Mn_Si at the 30° Shockley partial in Si (Fd-3m, #227) (Burgers vector 1/6⟨112⟩, line along ⟨110⟩, glide plane (111), core structure: glide set, with its core atoms paired along the line, one defect per 15.4 Å of line) was studied in r2SCAN meta-GGA (remark: not checked against measurements), where its core-site defect level (0/-1) above bulk E_v equals 0.34 eV, its charge transition level ε(+1/0) in the bulk, relative to the VBM equals 0.17 eV and its charge transition level ε(0/-1) in the bulk, relative to the VBM equals 0.51 eV.
A C interstitial in Bi3SbTe6 (R-3m, #166) (alloy with ordered site occupancies) was studied in G0W0 from r2SCAN + r2SCAN+rVV10 relaxation energies (remark: a lower state may be missing; spin-orbit coupling matters here, and is left out; a charge may not be stable; not converged with the cell's size; not checked against measurements), where its (4+/+) CTL above the VBM equals 0.16 eV.
Within r2SCAN+rVV10, H_i near the a-SiO2/1L-MoS2 interface (5.1 Å into the amorphous SiO2 from interface 2, bonded to 1 O at charge +1, bonded to 1 Si at charge -1, Fermi level at the VBM of monolayer MoS2, against H2 molecules) (remark: one site in one model; not checked against measurements) is found to have a defect formation energy in charge state 0 of 2.19 eV.
An I atom (in H2ISi; bonded to Si, and to Al of the surface) of reacted SiH2I2 (split into H2ISi (on Al and N) and I (on Al)) on bare AlN (10-10) substrate (coverage 1.08 × 10¹⁴ cm⁻²) was studied in r2SCAN ΔSCF on r2SCAN+rVV10 geometries (remark: not checked against measurements; other products may be lower), where its ΔBE(I 3d5/2) vs. I bonded to Si in SiH2I2(g) equals -1.33 eV, its initial-state component of the I 3d5/2 binding energy shift with respect to I bound to Si in gaseous SiH2I2 equals 0.10 eV and its electronic relaxation part of the iodine 3d5/2 XPS shift, referenced to I attached to Si in SiH2I2 vapour equals -1.43 eV.
Within PBEsol on HSE06 geometries, a Na–Al defect pair (Na_i–Al_Si) in α-quartz SiO2 (P3221, #154) (charge -1, spin 1/2, about C1 symmetry, nucleus: O with 1 Si at 1.65 Å, 1 Al at 1.72 Å and 1 Na at 2.19 Å, 1.65 Å from the atom with the most spin) (remark: this charge is never the stable one) is found to have an isotropic ¹⁷O hyperfine constant A_iso of -29.9 MHz, a uniaxial hyperfine constant b of the oxygen-17 nucleus (A∥ = a + 2b) of -3.05 MHz, a ¹⁷O quadrupolar coupling constant C_Q of -4.29 MHz and a N↑ − N↓ in the atom's Voronoi cell of 0.026 electrons.
Within r2SCAN ΔSCF on r2SCAN+rVV10 geometries, a C atom (bonded to 3 H and C) of intact adsorbed acetic acid on (001)-oriented monoclinic HfO2 after surface hydroxylation (7.6 × 10¹⁴ OH/cm² in bridging sites) (coverage 0.95 × 10¹⁴ cm⁻²) (remark: its lab check passed, but had no case like this; at best metastable, as a reacted form is lower) is found to have a binding energy E_b of the carbon 1s level with respect to the vacuum level of the surface without adsorbates (calibrated to one measured line) of 291.17 eV.
an O vacancy holding one H in amorphous In-Hf-Zn oxide (In:Hf:Zn = 3:1:2) (12 sampled sites that can trap electrons, Fermi level at the conduction band minimum) was studied in HSE06 hybrid DFT (remark: a learned potential made the glass; not checked against measurements), where its proportion of sites with a stable charge of +1 equals 100 %.
an OH adlayer on Al-terminated tetragonal D0₂₃ ZrAl3(110) (slab cell with a surface area of 1.47 nm²) was studied in optB88-vdW//rev-vdW-DF2 (remark: not checked against measurements; the surface itself rearranges), where its average formation energy per adsorbate at a coverage of 10.2 nm⁻², relative to gas-phase H2O and H2 equals -1.61 eV, its average formation energy per adsorbate at a coverage of 12.2 nm⁻², relative to gas-phase H2O and H2 equals -1.60 eV, its average formation energy per adsorbate at a coverage of 14.3 nm⁻², relative to gas-phase H2O and H2 equals -1.59 eV and its average formation energy per adsorbate at a coverage of 16.3 nm⁻², relative to gas-phase H2O and H2 equals -1.57 eV.
A Mo atom (bonded to 2 O at 2.16 to 2.27 Å and 9 Mo at 2.66 to 3.24 Å; bonded to the added O; in the electrode's outer plane) at interstitial O (1.5 Å outside the electrode's outer plane) in a stack of Mo(110)/m-HfO2(010)/Mo(110) MIM stack was studied in LAK ΔSCF on r2SCAN geometries (remark: atoms' shifts narrowly missed their lab check; one small model of the interface), where its Mo 3d binding energy shift with respect to the same atom without the defect equals 0.21 eV.
silver ad-atom on a free-standing InSe sheet one layer thick was studied in rev-vdW-DF2, where its stable defect charge q (E_F = midgap) equals 1 e.
Within PBEsol ΔSCF on r2SCAN+rVV10 geometries, an N atom (in C6H18HfN3; bonded to 2 C and Hf; one of 3 alike) of the adsorbed product of the step Ge-H* + Hf(NMe2)4 → Ge-Hf(NMe2)3* + HNMe2 on H-capped Ge(111) with H bonded 1:1 to the top-layer Ge atoms (coverage 0.80 × 10¹⁴ cm⁻²) (remark: not checked against measurements; the product may have lower forms) is found to have a ΔE_B(N 1s) vs. N bonded to 2 C and 1 Hf in Hf(NMe2)4(g) of 0.06 eV.
A Zn atom (bonded to 4 O; 2.24 Å from the defect) at an O vacancy with one H 2.7 Å away (charge -1; as H on metal; the missing O was bonded to 1 In and 3 Zn; the metals nearest to the vacant site are Zn at 1.6 Å, Zn at 1.8 Å, In at 2.0 Å, Zn at 2.2 Å and Zn at 3.1 Å) in amorphous indium gallium zinc oxide with an atomic ratio of In:Ga:Zn = 5:1:6 was studied in r2SCAN meta-GGA (remark: not checked against measurements; a learned potential made the glass; it may ionize in a larger cell; metals trap two of the electrons, and in HSE06 such forms are almost never as stable as charge +1; without the cell's charged background, about 0.2 eV higher per unit of positive charge; with the core hole its sign may differ), where its initial-state zinc 1s core-electron binding energy minus its mean value in the film without defects equals 0.39 eV and its Zn 1s binding energy shift in the initial-state approximation, relative to the same atom without the defect equals 0.39 eV.
Within transition-state theory on RPBE//r2SCAN+rVV10, the reaction O-H* + O-InMe(dmp)* → (O)2In(dmp)* + CH4 (later ligand exchange; following O-H* + InMe2(dmp) → O-InMe(dmp)* + CH4; the grafted In is bonded to one O and one OH of the surface; dmp = 3-dimethylaminopropyl) on bixbyite-structure In2O3(111) surface hydroxylated with 3.4 bridge-bonded OH per nm² (in-plane supercell area 1.78 nm²) (remark: r2SCAN+rVV10 missed its lab check on barriers; a lower path may exist; may be largely strain; this method's largest rise lies between other states) is found to have a log10(k/s⁻¹) at 100 °C of -4.2, a log10(k/s⁻¹) at 200 °C of -0.4, a log10(k/s⁻¹) at 300 °C of 2.1 and a log10(k/s⁻¹) at 400 °C of 3.8.
Cleavage through a sheet of Cr on Ir sites in the (111) plane of Ir (Fm-3m) (3.91 Cr per nm² or 1 per 4 primitive cells of the plane, neutral cell, cut between atomic planes 2.22 Å apart) was studied in RPBE on rescaled r2SCAN geometries (remark: not checked against measurements), where its change in unrelaxed cleavage energy per Cr atom with respect to the pristine crystal equals 0.45 eV, its peak cohesive stress in unrelaxed cleavage, approximated by the stress at r2SCAN's peak-stress opening equals 37.7 GPa and its relative change in peak traction compared with the pure crystal, estimated at the r2SCAN peak opening equals 1.2 %.
Within HSE06 hybrid DFT, a Sn atom occupying a P lattice site in GaP (charge 0, spin 1/2, about C1 symmetry, nucleus: P with 4 Ga at 2.36 to 2.38 Å, 3.82 Å from the atom with the most spin) (remark: the isotropic part lacks core polarization) is found to have a ³¹P A-tensor principal component of least magnitude of 27.4 MHz, a ³¹P A-tensor principal component of second-largest magnitude of 28.8 MHz and a largest-magnitude principal value of the ³¹P hyperfine tensor of 89.0 MHz.
Within LAK on r2SCAN geometries, an O atom (bonded to 4 In; to 3 In without the defect; 1.92 Å from the defect) at an O vacancy (charge +2; the missing O was bonded to 4 In; nearest metals In at 2.3 Å, In at 2.4 Å, In at 2.5 Å, In at 2.8 Å and In at 3.0 Å) in amorphous In-Ga-O with In:Ga = 2:1 (remark: such values missed their lab check; a learned potential made the glass) is found to have a ¹⁷O quadrupole coupling constant (C_Q) of -3.21 MHz.
A Ta interstitial in B1 PbSe was studied in r2SCAN+rVV10, where its r_min(Ta–Se), charge state q = +5 equals 2.44 Å and its r_min(Ta–Se), charge state q = +4 equals 2.46 Å.
Cl interstitial migration in Ag (Fm-3m, #225) (p(HCl) = p(H2) = 1 bar, assuming a dilute solution and no compound formation) was studied in r2SCAN + harmonic transition-state theory (remark: not checked against measurements), where its log₁₀[Φ/(atoms m⁻¹ s⁻¹)] at 100 °C equals -27.2, its log₁₀[Φ/(atoms m⁻¹ s⁻¹)] at 400 °C equals -7.3 and its log₁₀[Φ/(atoms m⁻¹ s⁻¹)] at 800 °C equals 2.0.
Within optB88-vdW//rev-vdW-DF2, the reaction Al(CH3)2Cl* → Al(CH3)Cl* + CH3* on Al/Ni-terminated NiAl(110) precovered with 3.0 (EtCp) per nm² (slab cell with a surface area of 1.64 nm²) (remark: the same calculation in rev-vdW-DF2 missed its lab check on clean surfaces' barriers; it binds differently on the clean surface; the clean surface's cell may differ in width) is found to have a TS energy shift, covered minus clean surface, gas-referenced of 1.47 eV.
Within r2SCAN meta-GGA, As on Ga's site near the interface of HfO2 on GaAs(110) (4.9 Å into the GaAs from interface 2, the lower (110) face of GaAs against HfO2, at a site bonded to 4 As) (remark: one site in one model; the same calculation in HSE06 missed its lab check) is found to have a U_eff = E(q+1) + E(q−1) − 2E(q) at q = +1 of 0.40 eV, a U_eff = E(q+1) + E(q−1) − 2E(q) at q = 0 of 0.92 eV and a U_eff = E(q+1) + E(q−1) − 2E(q) at q = -1 of -0.60 eV.
One NH3 molecule in a-TiSi2O6 (at one cell's bottleneck, in a ring of 5 Ti, 7 Si and 12 O atoms, centred 1.95 Å from the nearest atom of the undisturbed glass, closest contact H to O 2.20 Å, at the transition state) was studied in r2SCAN+rVV10 (remark: a learned potential made the glass; a lower path may be missing), where its 7th highest harmonic vibrational wavenumber of the guest in the rigid glass equals 540 cm-1, its 8th highest harmonic vibrational wavenumber of the guest in the rigid glass equals 420 cm-1, its 9th highest harmonic vibrational wavenumber of the guest in the rigid glass equals 250 cm-1, its 10th highest harmonic vibrational wavenumber of the guest in the rigid glass equals 240 cm-1 and its 11th highest harmonic vibrational wavenumber of the guest in the rigid glass equals 160 cm-1.
polar orthorhombic (Pca21) HfO2 with C on 1.56% of the anion sites and compensating vacancies on 1.56% of the O sites (stress-free, Hf32CO62 cell, uniform polarization reversal with the polar and spacer layers swapping roles) was studied in DFT (PBEsol) (remark: not checked against measurements), where its total energy change on polarization reversal with the dopant configuration frozen equals 12.9 meV per formula unit and its spontaneous polarisation along c, taken as half the switched charge equals 49.9 μC/cm².
the cleavage of the Si–N bond of the silicon nitride cluster model Si(NH2)3-NH2 by HF in aqueous solution (1 additional explicit water molecule(s), etchant 1 mol/L, associative pathway) was studied in ωB97M-V/SMD//B3LYP-D4 (remark: this method missed its lab check), where its G_rel of the reactant complex (RC) at 25 °C, with the infinitely separated reactants set to zero equals 1.1 kJ mol⁻¹, its Gibbs free energy of the first transition state (Si-F bond formation) relative to the separated reactants at 25 °C equals 13.7 kJ mol⁻¹, its Gibbs free energy of the first intermediate (adduct) relative to the separated reactants at 25 °C equals -50.2 kJ mol⁻¹, its relative free energy at 25 °C of the adduct formed as the second intermediate, with the sum of the isolated reactants set to zero equals -50.0 kJ mol⁻¹, its Gibbs energy of the Si–N cleavage transition state (TS2) at 25 °C measured from the reactants at infinite separation equals -34.7 kJ mol⁻¹ and its Gibbs free energy change from the separated reactants to the product complex at 25 °C equals -94.6 kJ mol⁻¹.
Within HSE06 on r2SCAN+rVV10 geometries, a coherent rutile TiO2/GeO2 multilayer with periodic (101) stacking (period: 1 + 3 cation planes, stress: zero, space group: P21/c) (remark: not checked against measurements) is found to have a calculated VBM–CBM gap of 3.51 eV.